Task: estimate the r²SCAN result for Zn2WCu12 (C2/m).
Answer: W–neighbour distance averaged over the 12 closest atoms 2.618 Å and Zn–neighbour distance averaged over the 12 closest atoms 2.617 Å